Relaxed structures from a DFT study of K on Zn's site in MgZn7Se8 (F-43m)

They can include metastable forms and reference structures, such as a clean host or a free molecule. Learned potentials proposed many of the starting structures, and made any amorphous part.

A periodic cell (KMg8Se64Zn55, charge +1), relaxed in r2SCAN:
128
Lattice="-11.4043 0 11.4043 0 11.4043 11.4043 -11.4043 11.4043 0" pbc="T T T"
Zn -11.238 8.706 2.738
Zn -0.006 2.869 2.868
Zn -2.871 5.698 2.865
Zn -5.733 8.547 2.852
Zn -8.563 11.405 2.855
Se -4.305 4.273 4.276
Se -7.15 7.131 4.28
Se -9.935 10.035 4.303
Se -12.85 12.838 4.276
Zn -2.874 2.864 5.699
Mg -11.351 5.692 5.698
Zn -5.717 5.71 5.708
Mg -0.016 5.695 5.704
Zn -2.86 8.543 5.721
Zn -8.547 8.571 5.723
Zn -11.497 11.357 5.692
Zn -8.73 14.23 5.915
Se -7.151 4.279 7.131
Se -4.303 7.138 7.141
Se -12.91 9.906 7.111
Se -9.931 7.175 7.176
Se -7.161 9.974 7.177
Se -10.115 12.73 7.19
Se -15.678 12.87 7.15
Se -12.888 15.646 7.167
Zn -5.734 2.854 8.545
Zn -2.864 5.72 8.546
Zn -11.431 8.541 8.539
Zn -14.276 11.416 8.495
Zn -8.545 5.726 8.57
Zn -5.719 8.576 8.577
Zn -0.037 8.566 8.565
Zn -8.577 11.393 8.584
Zn -2.871 11.421 8.576
Zn -11.479 14.24 8.588
Zn -5.766 14.24 8.615
Zn -8.682 17.06 8.575
Zn -11.239 2.737 8.707
Zn -17.476 8.826 8.829
Se -12.909 7.109 9.909
Se -15.676 9.933 9.938
Se -9.995 9.933 9.937
Se -15.677 15.658 9.93
Se -9.935 4.302 10.035
Se -7.157 7.172 9.98
Se -4.291 9.996 9.996
Se -18.539 12.815 9.98
Se -12.931 12.836 9.966
Se -7.171 12.8 10.02
Se -10.077 15.656 10.033
Se -12.866 18.545 9.993
Zn -8.566 2.852 11.401
Zn -11.497 5.692 11.356
Zn -14.277 8.493 11.416
Zn -8.576 8.581 11.393
Zn -2.872 8.576 11.418
Mg -22.785 11.401 11.409
Zn -17.11 11.351 11.351
Mg -11.431 11.396 11.403
Zn -5.726 11.419 11.419
Zn -14.275 14.315 11.373
Zn -8.595 14.25 11.412
Zn -2.855 14.253 11.403
Mg -17.065 17.134 11.421
Zn -11.459 17.115 11.417
Mg -5.668 17.059 11.399
Zn -8.559 19.94 11.392
Se -10.116 7.187 12.734
Se -12.85 4.272 12.839
Se -18.539 9.979 12.818
Se -12.934 9.961 12.842
Se -7.171 10.017 12.803
Se -15.659 12.771 12.776
Se -4.28 12.829 12.831
Se -7.17 15.634 12.845
Se -9.958 18.523 12.792
Se -12.856 21.377 12.845
Se -15.676 7.146 12.874
Se -21.342 12.876 12.878
Se -9.995 12.862 12.866
Se -18.61 15.707 12.856
Se -12.872 15.688 12.866
Se -15.64 18.591 12.916
Zn -17.561 13.754 13.755
Zn -8.728 5.916 14.23
Zn -11.478 8.585 14.244
Zn -5.764 8.617 14.239
Zn -5.721 14.244 14.245
Zn -8.548 17.102 14.239
Zn -13.998 17.371 14.231
Zn -14.277 11.375 14.318
Zn -8.593 11.413 14.251
Zn -2.856 11.406 14.254
Zn -11.411 14.266 14.264
Se -7.167 12.841 15.638
Se -9.927 15.631 15.632
Se -18.695 18.727 15.573
Se -12.552 18.726 15.584
Se -15.62 21.31 15.641
Se -12.883 7.16 15.652
Se -15.674 9.925 15.663
Se -10.075 10.028 15.659
Se -18.604 12.853 15.712
Se -12.871 12.863 15.69
Se -21.33 15.652 15.656
K -17.835 15.957 15.959
Se -14.942 16.216 16.218
Zn -14.176 19.846 16.98
Zn -8.68 8.571 17.06
Mg -17.064 11.412 17.141
Zn -11.458 11.417 17.115
Zn -8.548 14.239 17.099
Mg -17.074 22.795 17.064
Zn -14 14.231 17.371
Se -15.449 17.886 17.887
Se -12.865 9.991 18.548
Se -9.959 12.791 18.525
Se -18.599 21.354 18.493
Se -15.641 12.915 18.593
Se -21.399 18.577 18.581
Se -18.698 15.573 18.729
Se -12.556 15.58 18.73
Zn -14.176 16.983 19.848
Zn -8.561 11.393 19.941
Se -15.622 15.638 21.312
Se -21.34 21.341 21.344
Se -12.853 12.84 21.382
Se -18.595 18.488 21.359

A periodic cell (KMg8Se64Zn55, charge -1), relaxed in r2SCAN:
128
Lattice="-11.4043 0 11.4043 0 11.4043 11.4043 -11.4043 11.4043 0" pbc="T T T"
Mg -11.404 11.402 0.001
Zn -11.401 14.26 2.857
Se -4.274 4.271 4.274
Se -7.132 7.129 4.275
Se -9.98 9.977 4.271
Se -12.83 12.827 4.272
Zn -5.704 5.702 5.703
Zn -14.208 8.601 5.725
Zn -8.56 8.559 5.708
Zn -11.408 11.401 5.698
Zn -8.604 14.203 5.726
Zn -14.252 14.25 5.708
Se -7.132 4.272 7.132
Se -4.275 7.129 7.132
Se -12.791 10.017 7.138
Se -10.024 12.783 7.138
Se -9.955 7.16 7.16
Se -7.163 9.95 7.163
Se -15.649 12.854 7.16
Se -12.859 15.644 7.163
Zn -11.402 19.953 8.549
Zn -14.208 5.726 8.601
Zn -8.56 5.71 8.559
Zn -17.084 8.601 8.602
Zn -11.411 8.561 8.561
Zn -5.709 8.559 8.56
Zn -14.25 11.4 8.561
Zn -8.562 11.41 8.562
Zn -11.402 14.247 8.562
Zn -5.725 14.206 8.606
Zn -17.102 14.251 8.558
Zn -14.251 17.102 8.558
Zn -8.607 17.084 8.604
Se -9.947 9.944 9.948
Se -12.861 12.857 9.949
Se -9.98 4.269 9.98
Se -12.788 7.135 10.021
Se -7.16 7.159 9.955
Se -15.673 10.019 10.021
Se -4.271 9.978 9.98
Se -18.538 12.828 9.98
Se -7.138 12.784 10.024
Se -15.646 15.645 9.952
Se -10.024 15.669 10.023
Se -12.831 18.535 9.98
Zn -11.406 5.696 11.405
Zn -2.857 8.55 11.408
Zn -14.249 8.561 11.399
Zn -8.561 8.561 11.411
Zn -17.113 11.404 11.405
Mg -11.404 11.4 11.405
Zn -5.698 11.402 11.407
Zn -14.248 14.247 11.409
Zn -8.563 14.247 11.4
Zn -19.954 14.261 11.409
Zn -2.856 14.26 11.401
Mg -17.106 17.103 11.421
Zn -11.407 17.11 11.406
Zn -8.55 19.952 11.4
Se -12.83 4.268 12.831
Se -10.022 7.135 12.788
Se -18.54 9.977 12.83
Se -7.138 10.018 12.79
Se -15.673 12.785 12.787
Se -4.272 12.827 12.831
Se -12.79 15.67 12.789
Se -9.981 18.535 12.83
Se -15.649 7.159 12.855
Se -12.862 9.944 12.862
Se -21.352 12.86 12.862
Se -9.949 12.858 12.861
Se -18.57 15.641 12.869
Se -7.164 15.645 12.858
Se -15.644 18.568 12.867
Se -12.863 21.349 12.863
Zn -8.603 5.726 14.208
Zn -11.4 8.56 14.249
Zn -5.724 8.603 14.207
Zn -14.248 11.41 14.247
Zn -8.562 11.4 14.249
Zn -17.083 14.208 14.206
Zn -11.41 14.247 14.247
Zn -14.208 17.085 14.206
Zn -14.252 5.708 14.251
Zn -17.102 8.558 14.25
Zn -19.954 11.409 14.261
Zn -5.709 14.25 14.251
Zn -8.559 17.102 14.25
Zn -11.41 19.953 14.261
Zn -14.26 22.806 14.26
Se -15.433 15.435 15.432
Se -18.783 18.784 15.429
Se -12.855 7.158 15.65
Se -15.647 9.95 15.647
Se -18.568 12.867 15.646
Se -7.161 12.853 15.649
Se -21.344 15.64 15.645
Se -9.952 15.645 15.646
Se -12.868 18.567 15.644
Se -15.642 21.344 15.643
Se -10.022 10.02 15.673
Se -12.788 12.785 15.672
Zn -14.251 8.558 17.102
Zn -8.603 8.603 17.083
Mg -17.106 11.416 17.107
Zn -11.405 11.404 17.112
Zn -14.208 14.208 17.082
Zn -8.559 14.25 17.101
Mg -22.793 17.102 17.108
K -17.116 17.1 17.108
Mg -11.421 17.103 17.106
Mg -17.107 22.788 17.107
Se -12.831 9.977 18.539
Se -9.98 12.828 18.538
Se -15.646 12.868 18.568
Se -12.869 15.641 18.57
Se -21.346 18.567 18.569
Se -18.572 21.343 18.572
Se -18.793 15.421 18.793
Se -15.435 18.779 18.778
Zn -14.262 11.41 19.953
Zn -8.55 11.401 19.953
Zn -11.409 14.261 19.953
Se -15.643 15.642 21.346
Se -18.57 18.566 21.345
Se -12.862 12.86 21.353
Se -21.351 21.349 21.351
Mg -17.109 17.103 22.793

A periodic cell (KMg8Se64Zn55, charge -1), relaxed in r2SCAN:
128
Lattice="-11.4043 0 11.4043 0 11.4043 11.4043 -11.4043 11.4043 0" pbc="T T T"
Zn -2.852 5.704 2.853
Zn -5.703 8.553 2.852
Zn -8.556 11.404 2.858
Zn -11.408 14.254 2.857
Se -4.279 4.272 4.281
Se -7.131 7.124 4.281
Se -9.979 9.969 4.274
Se -12.838 12.828 4.274
Zn -5.706 5.7 5.707
Zn -14.201 8.607 5.744
Zn -8.56 8.553 5.71
Zn -2.851 8.553 5.704
Zn -11.386 11.423 5.691
Zn -8.568 14.24 5.734
Zn -14.258 14.251 5.709
Se -7.132 4.272 7.134
Se -4.279 7.124 7.133
Se -12.772 10.036 7.137
Se -9.996 12.811 7.135
Se -9.954 7.154 7.163
Se -7.161 9.943 7.163
Se -15.653 12.854 7.163
Se -12.864 15.646 7.163
Zn -14.205 5.706 8.621
Zn -8.56 5.705 8.561
Zn -17.101 8.602 8.622
Zn -11.408 8.559 8.562
Zn -5.709 8.552 8.561
Zn -14.25 11.404 8.562
Zn -8.556 11.41 8.557
Zn -2.857 11.404 8.556
Zn -5.733 14.241 8.568
Zn -17.107 14.251 8.559
Zn -11.401 14.253 8.557
Zn -14.257 17.102 8.559
Zn -8.569 17.077 8.57
Zn -11.408 19.952 8.556
Se -9.942 9.947 9.945
Se -12.856 12.861 9.947
Se -9.979 4.263 9.98
Se -12.784 7.133 10.028
Se -7.161 7.153 9.956
Se -15.674 10.023 10.028
Se -4.272 9.969 9.98
Se -18.543 12.829 9.98
Se -7.133 12.811 9.997
Se -15.65 15.642 9.952
Se -9.996 15.674 9.998
Se -12.839 18.534 9.981
Zn -11.406 5.688 11.407
Zn -14.253 8.556 11.405
Zn -8.56 8.559 11.409
Zn -17.121 11.403 11.408
Mg -11.403 11.399 11.406
Zn -5.69 11.423 11.387
Zn -14.248 14.247 11.408
Zn -19.96 14.254 11.411
Zn -8.556 14.253 11.402
Zn -2.857 14.254 11.408
Mg -17.108 17.097 11.423
Zn -11.386 17.119 11.387
Zn -14.267 19.948 11.418
Zn -8.555 19.952 11.408
Mg -11.408 22.8 11.41
Se -12.836 4.265 12.837
Se -10.026 7.133 12.786
Se -18.542 9.972 12.837
Se -7.135 10.035 12.773
Se -15.674 12.78 12.786
Se -4.273 12.828 12.839
Se -12.772 15.672 12.774
Se -9.98 18.535 12.84
Se -15.651 7.157 12.864
Se -12.863 9.942 12.864
Se -21.356 12.856 12.866
Se -9.944 12.861 12.859
Se -18.573 15.634 12.872
Se -7.161 15.646 12.866
Se -15.651 18.559 12.882
Se -12.869 21.344 12.869
Zn -8.62 5.705 14.205
Zn -5.741 8.607 14.202
Zn -17.1 14.189 14.209
Zn -11.406 14.247 14.249
Zn -14.203 17.067 14.204
Zn -11.404 8.556 14.254
Zn -14.252 11.405 14.252
Zn -8.56 11.404 14.252
Zn -5.708 14.251 14.259
Zn -8.558 17.102 14.258
Zn -11.418 19.948 14.268
Zn -14.266 22.798 14.267
Se -15.414 15.386 15.415
Se -18.837 18.809 15.404
Se -15.648 9.942 15.65
Se -18.575 12.858 15.65
Se -21.352 15.633 15.648
Se -12.862 7.156 15.653
Se -10.026 10.023 15.675
Se -12.784 12.78 15.674
Se -7.161 12.854 15.656
Se -9.95 15.643 15.652
Se -12.88 18.559 15.653
Se -15.649 21.33 15.652
K -16.982 17.245 16.978
Zn -8.621 8.604 17.103
Mg -17.106 11.409 17.107
Zn -11.407 11.403 17.122
Zn -14.207 14.189 17.101
Zn -8.557 14.25 17.108
Mg -22.798 17.102 17.109
Mg -11.421 17.098 17.11
Mg -17.11 22.786 17.113
Se -12.836 9.972 18.543
Se -9.979 12.829 18.545
Se -15.648 12.858 18.576
Se -12.87 15.635 18.575
Se -21.354 18.564 18.578
Se -18.576 21.34 18.578
Se -18.671 15.543 18.672
Se -15.406 18.806 18.836
Zn -11.41 14.254 19.961
Zn -19.959 22.804 19.96
Se -12.865 12.856 21.358
Se -15.647 15.634 21.353
Se -18.577 18.563 21.355
Se -21.354 21.345 21.356
Mg -17.107 17.103 22.8

A periodic cell (KMg4Se32Zn27, charge -1), relaxed in r2SCAN with forces of up to 0.20 eV/Å left:
64
Lattice="0 11.4043 0 -11.4043 0 0 0 0 11.4043" pbc="T T T"
Zn -5.699 0.038 0.003
Zn -11.367 5.708 0.002
Se -4.256 1.409 1.391
Se -9.942 1.463 1.447
Se -1.373 4.269 1.369
Se -9.996 7.148 1.392
Se -4.234 7.17 1.449
Se -1.457 9.947 1.437
Se -7.136 10.031 1.369
Se -7.161 4.243 1.456
Zn -8.549 0.011 2.839
Zn -2.842 0 2.835
Zn -5.688 2.81 2.813
Zn -11.395 2.856 2.838
Zn -8.594 5.714 2.814
Zn -2.813 5.664 2.792
Zn -5.74 8.591 2.792
Zn 0 8.563 2.836
Se -4.061 4.049 4.054
Se -7.357 7.344 4.052
Se -1.378 1.391 4.249
Se -7.166 1.459 4.235
Se -9.946 4.238 4.235
Se -1.465 7.164 4.224
Se -4.242 9.941 4.223
Se -10.013 10.028 4.25
Zn -11.371 0.034 5.691
Zn -8.584 2.82 5.72
Zn -2.814 2.79 5.669
Mg -0.002 5.707 5.693
Zn -8.615 8.59 5.669
Zn -2.771 8.635 5.702
Mg -5.699 11.402 5.692
K -5.549 5.854 5.762
Se -9.993 1.413 7.141
Se -1.469 4.239 7.143
Se -7.167 9.938 7.144
Se -1.347 10.06 7.121
Se -4.244 1.458 7.158
Se -9.948 7.162 7.159
Se -7.315 4.09 7.305
Se -3.94 7.466 7.454
Zn -0.01 2.853 8.541
Zn -0.007 8.551 8.539
Zn -8.554 11.396 8.542
Zn -2.856 11.401 8.538
Zn -5.739 2.808 8.581
Zn -8.597 5.666 8.581
Zn -2.795 5.698 8.607
Zn -5.709 8.612 8.608
Se -1.459 1.456 9.932
Se -4.246 4.235 9.935
Se -7.17 7.159 9.937
Se -9.95 9.946 9.932
Se -7.148 1.397 9.999
Se -10.008 4.257 9.999
Se -1.361 7.125 10.025
Se -4.282 10.047 10.024
Mg -11.4 0.005 11.393
Zn -8.551 2.855 11.402
Zn -2.844 2.854 11.39
Mg -5.699 5.706 11.398
Zn -8.553 8.561 11.392
Zn -2.851 8.557 11.376

A periodic cell (KMg4Se32Zn27, charge +1), relaxed in HSE06 with forces of up to 0.23 eV/Å left:
64
Lattice="0 11.4043 0 -11.4043 0 0 0 0 11.4043" pbc="T T T"
Mg -11.384 0.026 0.016
Zn -8.565 2.873 0.021
Mg -5.6 5.707 0.019
Zn -2.873 8.525 0.041
Zn -8.554 8.584 0.006
Se -10.067 7.194 1.308
Se -4.232 1.389 1.385
Se -7.145 10.041 1.407
Se -1.495 10.017 1.42
Se -9.947 1.486 1.482
Se -7.18 4.326 1.455
Se -1.459 4.289 1.478
Se -4.254 7.185 1.539
Zn -6.147 2.36 2.365
Zn -11.287 8.763 2.743
Zn -8.716 5.919 2.837
Zn -2.593 5.967 2.839
Zn -8.574 0.018 2.874
Zn -11.391 2.88 2.886
Zn -5.779 8.612 2.869
Zn -2.867 11.376 2.922
Se -9.897 4.25 4.249
Se -7.282 7.313 4.206
Se -1.144 7.329 4.185
Se -7.189 1.456 4.327
Se -1.465 1.478 4.288
Se -4.232 9.9 4.278
Se -10.002 10.103 4.311
K -6.407 4.566 4.562
Se -3.533 4.85 4.846
Zn -2.748 8.443 5.608
Mg -5.598 0.03 5.704
Mg -11.345 5.713 5.702
Zn -8.641 8.593 5.702
Zn -0.124 11.387 5.718
Zn -8.71 2.835 5.927
Zn -2.586 2.844 5.969
Se -4.033 6.485 6.483
Se -1.515 9.933 7.138
Se -7.158 10.011 7.105
Se -10.063 1.309 7.196
Se -4.243 1.54 7.184
Se -9.967 7.202 7.203
Se -7.277 4.199 7.319
Se -1.132 4.193 7.326
Zn -2.746 5.606 8.44
Zn -2.874 0.033 8.528
Zn -5.77 2.863 8.616
Zn -8.639 5.695 8.591
Zn -0.036 8.573 8.578
Zn -8.549 11.403 8.585
Zn -11.282 2.745 8.765
Zn -6.065 8.851 8.855
Se -4.225 4.279 9.898
Se -1.515 7.139 9.933
Se -7.141 1.409 10.036
Se -1.503 1.428 10.012
Se -7.168 7.106 10.011
Se -9.959 9.959 9.959
Se -4.256 9.963 9.964
Se -9.995 4.311 10.104
Zn -2.866 2.925 11.383
Zn -0.123 5.716 11.388
Zn -5.694 11.374 11.376

A periodic cell (KMg4Se32Zn27, net moment 1 μB), relaxed in HSE06:
64
Lattice="0 11.4043 0 -11.4043 0 0 0 0 11.4043" pbc="T T T"
Mg 0.001 0.006 0.021
Zn -8.535 2.877 0.044
Mg -5.706 5.702 0.011
Zn -2.876 8.535 0.044
Se -4.26 1.355 1.368
Se -1.362 4.249 1.367
Se -10.06 7.155 1.363
Se -7.162 10.052 1.362
Se -9.945 1.466 1.463
Se -7.135 4.274 1.529
Se -4.274 7.137 1.521
Se -1.463 9.949 1.458
Zn -5.686 2.73 2.799
Zn -8.689 5.722 2.79
Zn -2.738 5.681 2.793
Zn -5.727 8.676 2.787
Zn -8.556 0.026 2.862
Zn -11.385 2.855 2.863
Zn -0.036 8.549 2.86
Zn -2.864 11.375 2.86
Se -7.594 7.591 3.947
Se -3.834 3.834 3.966
Se -1.38 1.374 4.262
Se -7.165 1.458 4.273
Se -9.95 4.244 4.275
Se -1.466 7.156 4.27
Se -4.252 9.941 4.272
Se -10.036 10.029 4.261
K -5.739 5.699 5.08
Mg -5.705 0.001 5.717
Mg -0.004 5.703 5.719
Zn -2.747 2.741 5.836
Zn -8.558 2.849 5.789
Zn -2.866 8.539 5.783
Zn -8.669 8.665 5.841
Zn -0.013 11.399 5.755
Se -9.998 1.412 7.153
Se -4.258 1.429 7.208
Se -7.194 4.214 7.226
Se -1.436 4.257 7.206
Se -9.977 7.148 7.21
Se -4.235 7.171 7.212
Se -7.149 9.972 7.208
Se -1.427 9.985 7.153
Zn -8.56 0.019 8.59
Zn -11.39 2.848 8.591
Zn -5.736 2.863 8.582
Zn -8.543 5.669 8.585
Zn -2.878 5.726 8.581
Zn -5.678 8.527 8.582
Zn -0.029 8.553 8.589
Zn -2.854 11.381 8.593
Se -7.146 1.443 10.008
Se -1.448 1.444 9.963
Se -4.25 4.241 9.977
Se -9.97 4.265 10.008
Se -1.452 7.138 10.005
Se -7.166 7.158 9.978
Se -9.967 9.961 9.959
Se -4.271 9.958 10.005
Zn -0.013 5.7 11.349
Zn -5.709 11.402 11.347
Zn -2.849 2.836 11.399
Zn -8.573 8.561 11.394

A periodic cell (KMg4Se32Zn27, charge -1), relaxed in HSE06:
64
Lattice="0 11.4043 0 -11.4043 0 0 0 0 11.4043" pbc="T T T"
Zn -0.025 5.701 0
Zn -5.705 11.381 0
Se -4.263 1.379 1.373
Se -9.95 1.455 1.441
Se -7.16 4.246 1.445
Se -1.399 4.259 1.387
Se -10.026 7.142 1.373
Se -4.245 7.16 1.446
Se -7.146 10.007 1.387
Se -1.454 9.951 1.443
Zn -8.558 -0.001 2.841
Zn -5.675 2.805 2.788
Zn -0.001 2.847 2.841
Zn -8.6 5.732 2.788
Zn -2.812 5.687 2.804
Zn -5.716 8.594 2.804
Zn -0.007 8.551 2.843
Zn -2.854 11.398 2.843
Se -4.058 4.06 4.048
Se -7.346 7.35 4.046
Se -7.16 1.462 4.229
Se -9.943 4.246 4.229
Se -1.457 7.161 4.236
Se -4.244 9.948 4.236
Se -1.389 1.384 4.25
Se -10.022 10.017 4.251
Mg -5.704 0.006 5.691
Zn -8.63 2.776 5.703
Zn -2.8 2.811 5.667
Mg -11.399 5.702 5.69
Zn -8.595 8.606 5.668
Zn -2.826 8.579 5.718
Zn -0.026 11.38 5.692
K -5.845 5.56 5.76
Se -10.048 1.358 7.127
Se -4.239 1.463 7.146
Se -1.454 4.248 7.148
Se -9.943 7.166 7.146
Se -7.158 9.952 7.148
Se -1.408 9.997 7.136
Se -4.105 7.301 7.293
Se -7.476 3.93 7.468
Zn -8.554 0.002 8.543
Zn -2.854 0.002 8.545
Zn 0 2.852 8.542
Zn 0.001 8.552 8.546
Zn -5.704 2.784 8.614
Zn -8.622 5.701 8.614
Zn -2.813 5.734 8.575
Zn -5.671 8.592 8.575
Se -1.456 1.456 9.938
Se -4.238 4.248 9.934
Se -7.157 7.167 9.935
Se -9.949 9.95 9.938
Se -7.137 1.366 10.027
Se -10.04 4.269 10.027
Se -1.397 7.144 10
Se -4.261 10.008 10
Mg -0.001 0.001 11.39
Zn -2.854 2.849 11.396
Zn -8.555 2.851 11.39
Mg -5.704 5.702 11.391
Zn -8.557 8.551 11.396
Zn -2.853 8.552 11.401

A periodic cell (KMg4Se32Zn27, net moment 1 μB), relaxed in HSE06 with forces of up to 0.12 eV/Å left:
64
Lattice="0 11.4043 0 -11.4043 0 0 0 0 11.4043" pbc="T T T"
Zn -5.737 0.004 0
Zn -11.401 5.665 -0.001
Mg -5.709 5.694 0.001
Zn -2.86 8.544 0.035
Se -9.964 1.439 1.433
Se -4.277 1.378 1.385
Se -7.176 4.225 1.425
Se -1.41 4.249 1.379
Se -10.026 7.125 1.383
Se -7.154 9.994 1.378
Se -4.256 7.146 1.456
Se -1.456 9.947 1.45
Zn -5.732 2.791 2.797
Zn -0.015 2.828 2.828
Zn -2.845 5.642 2.801
Zn -8.613 5.668 2.794
Zn -0.02 8.534 2.841
Zn -5.76 8.559 2.799
Zn -8.575 11.387 2.829
Zn -2.869 11.382 2.841
Se -4.145 4.07 4.075
Se -7.339 7.263 4.067
Se -7.182 1.429 4.225
Se -1.411 1.38 4.243
Se -9.974 4.22 4.225
Se -1.48 7.132 4.236
Se -4.271 9.923 4.236
Se -10.024 9.994 4.244
Zn -2.844 2.792 5.646
Zn -8.612 8.56 5.646
Zn -11.39 0.015 5.665
Mg -5.707 0.008 5.688
Zn -8.589 2.814 5.695
Mg -11.394 5.696 5.687
Zn -2.733 8.669 5.656
K -5.457 5.958 5.868
Se -10.009 1.393 7.12
Se -4.254 1.453 7.148
Se -1.472 4.233 7.122
Se -9.949 7.149 7.148
Se -7.168 9.929 7.122
Se -7.286 4.117 7.238
Se -1.365 10.039 7.151
Se -3.817 7.583 7.607
Zn -2.854 0.03 8.544
Zn -0.008 2.838 8.529
Zn -11.373 8.55 8.543
Zn -8.563 11.393 8.528
Zn -5.763 2.805 8.554
Zn -8.598 5.64 8.554
Zn -2.741 5.618 8.669
Zn -5.781 8.661 8.67
Se -1.458 1.46 9.941
Se -4.273 4.223 9.938
Se -7.179 7.13 9.937
Se -9.943 9.945 9.94
Se -7.153 1.383 9.986
Se -10.02 4.25 9.986
Se -1.381 7.159 10.021
Se -4.244 10.024 10.022
Zn -8.573 2.83 11.383
Zn -2.869 2.832 11.399
Zn -8.571 8.534 11.398
Mg -0.008 11.395 11.383

A periodic cell (KMg4Se32Zn27, charge +1), relaxed in DD-RSH-CAM:
64
Lattice="0 11.4043 0 -11.4043 0 0 0 0 11.4043" pbc="T T T"
Mg -11.382 0.024 0.014
Zn -8.562 2.879 0.024
Mg -5.6 5.708 0.019
Zn -2.872 8.53 0.039
Zn -8.549 8.583 0.003
Se -10.069 7.196 1.305
Se -4.226 1.389 1.386
Se -7.142 10.042 1.41
Se -1.489 10.017 1.419
Se -9.952 1.481 1.478
Se -7.168 4.336 1.458
Se -1.464 4.289 1.481
Se -4.258 7.184 1.532
Zn -6.144 2.359 2.365
Zn -11.283 8.762 2.745
Zn -8.71 5.922 2.832
Zn -2.598 5.972 2.843
Zn -8.571 0.02 2.879
Zn -11.388 2.882 2.887
Zn -5.778 8.612 2.87
Zn -2.862 11.377 2.92
Se -7.281 7.316 4.214
Se -1.14 7.326 4.2
Se -7.179 1.457 4.337
Se -1.467 1.481 4.287
Se -9.89 4.254 4.254
Se -4.235 9.908 4.282
Se -9.999 10.104 4.311
K -6.421 4.548 4.548
Se -3.559 4.847 4.846
Zn -2.764 8.44 5.614
Mg -5.598 0.031 5.703
Mg -11.334 5.716 5.702
Zn -8.64 8.599 5.708
Zn -0.131 11.384 5.717
Zn -8.708 2.83 5.929
Zn -2.591 2.846 5.974
Se -4.081 6.485 6.484
Se -1.522 9.93 7.139
Se -7.145 10.012 7.101
Se -10.069 1.303 7.198
Se -4.25 1.533 7.184
Se -9.968 7.204 7.204
Se -7.273 4.209 7.316
Se -1.13 4.209 7.32
Zn -2.761 5.612 8.436
Zn -2.873 0.032 8.531
Zn -5.771 2.865 8.616
Zn -8.638 5.701 8.594
Zn -0.04 8.574 8.58
Zn -8.543 11.401 8.583
Zn -11.28 2.748 8.762
Zn -6.042 8.821 8.825
Se -4.229 4.284 9.906
Se -1.523 7.138 9.932
Se -7.138 1.41 10.04
Se -1.493 1.424 10.012
Se -7.157 7.102 10.011
Se -9.961 9.961 9.96
Se -4.255 9.952 9.952
Se -9.993 4.311 10.105
Zn -2.861 2.922 11.383
Zn -0.128 5.715 11.386
Zn -5.679 11.368 11.371

A periodic cell (KMg4Se32Zn27, net moment 1 μB), relaxed in DD-RSH-CAM:
64
Lattice="0 11.4043 0 -11.4043 0 0 0 0 11.4043" pbc="T T T"
Mg 0 0.006 0.02
Zn -8.532 2.878 0.049
Mg -5.705 5.703 0.017
Zn -2.878 8.532 0.048
Se -4.261 1.348 1.364
Se -1.357 4.251 1.364
Se -10.065 7.153 1.36
Se -7.161 10.056 1.361
Se -9.949 1.462 1.461
Se -7.131 4.279 1.537
Se -4.278 7.132 1.53
Se -1.46 9.953 1.456
Zn -5.689 2.722 2.798
Zn -8.697 5.717 2.789
Zn -2.732 5.684 2.795
Zn -5.721 8.685 2.785
Zn -8.555 0.024 2.863
Zn -11.39 2.855 2.865
Zn -0.035 8.548 2.861
Zn -2.863 11.379 2.863
Se -3.836 3.834 3.978
Se -7.596 7.593 3.958
Se -1.384 1.376 4.267
Se -7.164 1.456 4.282
Se -9.953 4.245 4.282
Se -1.464 7.156 4.279
Se -4.253 9.944 4.28
Se -10.03 10.023 4.264
K -5.733 5.702 5.023
Mg -5.704 0.002 5.717
Mg -0.005 5.704 5.717
Zn -8.555 2.853 5.791
Zn -2.87 8.537 5.787
Zn -0.011 11.398 5.755
Zn -2.744 2.738 5.854
Zn -8.674 8.669 5.862
Se -9.999 1.41 7.154
Se -4.265 1.421 7.211
Se -7.169 4.239 7.196
Se -1.428 4.264 7.209
Se -9.987 7.141 7.213
Se -4.259 7.148 7.185
Se -7.142 9.98 7.21
Se -1.424 9.985 7.153
Zn -8.56 0.024 8.594
Zn -11.386 2.848 8.595
Zn -5.736 2.873 8.574
Zn -8.534 5.669 8.576
Zn -2.888 5.726 8.572
Zn -5.678 8.52 8.574
Zn -0.034 8.554 8.595
Zn -2.854 11.376 8.596
Se -1.446 1.439 9.965
Se -7.144 1.452 10.005
Se -4.255 4.246 9.984
Se -9.959 4.266 10.006
Se -1.462 7.137 10.003
Se -7.162 7.153 9.984
Se -4.273 9.949 10.003
Se -9.971 9.964 9.963
Zn -0.012 5.699 11.335
Zn -5.709 11.402 11.334
Zn -2.849 2.838 11.402
Zn -8.572 8.561 11.397
